Simulation summary

Within HSE06 on r2SCAN geometries, the metal atom (of those within 4 Å) whose 1s level changes most at interstitial H (charge +1) in amorphous InGaZnO4 generated with a cooling rate of 3 K/ps (remark: such values missed their lab check; a learned potential made the glass; some sites include a lasting rearrangement of the glass) is found to have a size of the quadrupole coupling C_Q of ⁷¹Ga (mean over 5 sites where that is Ga) of 16.2 MHz, a size of the quadrupole coupling C_Q of ⁷¹Ga (lowest of 5 sites where that is Ga) of 3.4 MHz, a size of the quadrupole coupling C_Q of ⁷¹Ga (highest of 5 sites where that is Ga) of 34.4 MHz and a scatter (1σ) of the size of the quadrupole coupling C_Q of ⁷¹Ga (over 5 sites where that is Ga) of 11.7 MHz.